DFT results

At the r2SCAN+rVV10 level, amorphous HfO2–ZrO2–La2O3–Al2O3 (45.5 mol% HfO2, 34.7 mol% ZrO2, 12.6 mol% La2O3, 7.2 mol% Al2O3) (remark: a learned potential made the glass) shows a mean Born charge (Al) of 2.97 e, a mean Born charge (Hf) of 4.86 e, a mean Born charge (La) of 4.22 e, a mean Born charge (O) of -2.47 e and a mean Born charge (Zr) of 4.99 e.
At the r2SCAN+rVV10 level, amorphous ZnO–Al2O3–Ga2O3 (57.1 mol% ZnO, 22.1 mol% Al2O3, 20.7 mol% Ga2O3) (remark: a learned potential made the glass) shows a mean Born charge (Al) of 2.72 e, a mean Born charge (Ga) of 2.84 e, a mean Born charge (O) of -1.92 e and a mean Born charge (Zn) of 2.07 e.
At the r2SCAN+rVV10 level, amorphous O62.5Al25Ti12.5 (remark: a learned potential made the glass) shows a mean Born charge (Al) of 3.03 e, a mean Born charge (O) of -2.08 e and a mean Born charge (Ti) of 4.37 e.
At the r2SCAN+rVV10 level, amorphous Al2O3–HfO2–La2O3 (27.9 mol% Al2O3, 52.9 mol% HfO2, 19.1 mol% La2O3) (remark: a learned potential made the glass) shows a mean Born charge (Al) of 2.81 e, a mean Born charge (Hf) of 4.68 e, a mean Born charge (La) of 4.11 e and a mean Born charge (O) of -2.28 e.
At the r2SCAN+rVV10 level, amorphous Sb31As26Se32Te11 (remark: a learned potential made the glass) shows a mean Born charge (As) of 0.07 e, a mean Born charge (Sb) of 2.82 e, a mean Born charge (Se) of -2.23 e and a mean Born charge (Te) of -1.83 e.
According to r2SCAN+rVV10, amorphous Nb62Ti23Zr15 oxide (remark: a learned potential made the glass) has a mean Born charge (Nb) of 6.27 e, a mean Born charge (O) of -2.56 e, a mean Born charge (Ti) of 5.16 e and a mean Born charge (Zr) of 5.69 e.
At the r2SCAN+rVV10 level, amorphous SiO2-GeO2 (molar ratio 92:8) (remark: a learned potential made the glass; the cells have voids) shows a mean Born charge (Ge) of 3.21 e, a mean Born charge (O) of -1.61 e and a mean Born charge (Si) of 3.21 e.
According to r2SCAN+rVV10, amorphous Al56Si44 oxynitride with 50% N (remark: a learned potential made the glass) has a mean Born charge (Al) of 2.78 e, a mean Born charge (N) of -2.30 e, a mean Born charge (O) of -1.97 e and a mean Born charge (Si) of 3.13 e.
At the r2SCAN+rVV10 level, amorphous Si78P12La10 oxide (remark: a learned potential made the glass) shows a mean Born charge (La) of 3.78 e, a mean Born charge (O) of -1.67 e, a mean Born charge (P) of 3.45 e and a mean Born charge (Si) of 3.26 e.
According to r2SCAN+rVV10, amorphous Ta2O5–Al2O3 (95 mol% Ta2O5, 5 mol% Al2O3) (remark: a learned potential made the glass) has a mean Born charge (Al) of 3.37 e, a mean Born charge (O) of -2.49 e and a mean Born charge (Ta) of 6.25 e.
At the r2SCAN+rVV10 level, amorphous Al2O3–P2O5–B2O3–SiO2 (56.5 mol% Al2O3, 15.7 mol% P2O5, 13 mol% B2O3, 14.8 mol% SiO2) (remark: a learned potential made the glass) shows a mean Born charge (Al) of 2.81 e, a mean Born charge (B) of 2.19 e, a mean Born charge (O) of -1.68 e, a mean Born charge (P) of 3.53 e and a mean Born charge (Si) of 3.13 e.
According to r2SCAN+rVV10, amorphous HfO2–Sc2O3–MgO (87.7 mol% HfO2, 7 mol% Sc2O3, 5.3 mol% MgO) (remark: a learned potential made the glass) has a mean Born charge (Hf) of 4.97 e, a mean Born charge (Mg) of 2.23 e, a mean Born charge (O) of -2.49 e and a mean Born charge (Sc) of 3.83 e.
According to r2SCAN+rVV10, amorphous SnO2–Al2O3–In2O3 (62.1 mol% SnO2, 19.3 mol% Al2O3, 18.6 mol% In2O3) (remark: a learned potential made the glass) has a mean Born charge (Al) of 2.94 e, a mean Born charge (In) of 3.31 e, a mean Born charge (O) of -2.04 e and a mean Born charge (Sn) of 4.02 e.
According to r2SCAN+rVV10, amorphous HfO2–La2O3 (71.8 mol% HfO2, 28.2 mol% La2O3) (remark: a learned potential made the glass) has a mean Born charge (Hf) of 4.78 e, a mean Born charge (La) of 4.20 e and a mean Born charge (O) of -2.54 e.
According to r2SCAN+rVV10, amorphous Zr55Si37La8 oxynitride with 21% N (remark: a learned potential made the glass) has a mean Born charge (La) of 4.35 e, a mean Born charge (N) of -2.76 e, a mean Born charge (O) of -2.34 e, a mean Born charge (Si) of 3.44 e and a mean Born charge (Zr) of 4.88 e.
According to r2SCAN+rVV10, amorphous SnO2–Al2O3–In2O3–Ga2O3 (50.7 mol% SnO2, 23.9 mol% Al2O3, 14.9 mol% In2O3, 10.4 mol% Ga2O3) (remark: a learned potential made the glass) has a mean Born charge (Al) of 2.92 e, a mean Born charge (Ga) of 2.96 e, a mean Born charge (In) of 3.28 e, a mean Born charge (O) of -2.01 e and a mean Born charge (Sn) of 4.00 e.
At the r2SCAN+rVV10 level, amorphous SiO2–P2O5–Al2O3 (81 mol% SiO2, 10.1 mol% P2O5, 8.9 mol% Al2O3) (remark: a learned potential made the glass; the cells have voids) shows a mean Born charge (Al) of 2.69 e, a mean Born charge (O) of -1.58 e, a mean Born charge (P) of 3.44 e and a mean Born charge (Si) of 3.22 e.
At the r2SCAN+rVV10 level, amorphous B17H30N38Si15 (2.367 g/cm3) (remark: a learned potential made the glass) shows a mean Born charge (B) of 1.92 e, a mean Born charge (H) of 0.07 e, a mean Born charge (N) of -2.09 e and a mean Born charge (Si) of 2.99 e.
At the r2SCAN+rVV10 level, amorphous As28Se21S51 (at.%) (remark: a learned potential made the glass) shows a mean Born charge (As) of 1.81 e, a mean Born charge (S) of -0.76 e and a mean Born charge (Se) of -0.45 e.
According to r2SCAN+rVV10, amorphous Si95Sr5 oxynitride with 48% N (remark: a learned potential made the glass) has a mean Born charge (N) of -2.20 e, a mean Born charge (O) of -1.85 e, a mean Born charge (Si) of 3.20 e and a mean Born charge (Sr) of 2.51 e.
According to r2SCAN+rVV10, amorphous Si0.62B0.38O0.53N0.86 (remark: a learned potential made the glass) has a mean Born charge (B) of 2.04 e, a mean Born charge (N) of -2.13 e, a mean Born charge (O) of -1.84 e and a mean Born charge (Si) of 3.26 e.
According to r2SCAN+rVV10, amorphous SiO2–MgO–GeO2 (66 mol% SiO2, 20 mol% MgO, 14 mol% GeO2) (remark: a learned potential made the glass; the cells have voids) has a mean Born charge (Ge) of 3.20 e, a mean Born charge (Mg) of 2.01 e, a mean Born charge (O) of -1.65 e and a mean Born charge (Si) of 3.21 e.
At the r2SCAN+rVV10 level, amorphous Si0.6B0.4O0.79N0.67 (remark: a learned potential made the glass) shows a mean Born charge (B) of 2.06 e, a mean Born charge (N) of -2.04 e, a mean Born charge (O) of -1.75 e and a mean Born charge (Si) of 3.22 e.
According to r2SCAN+rVV10, amorphous Bi2O3–Al2O3–GeO2 (57 mol% Bi2O3, 29.9 mol% Al2O3, 13.1 mol% GeO2) (remark: a learned potential made the glass) has a mean Born charge (Al) of 2.78 e, a mean Born charge (Bi) of 3.89 e, a mean Born charge (Ge) of 3.39 e and a mean Born charge (O) of -2.28 e.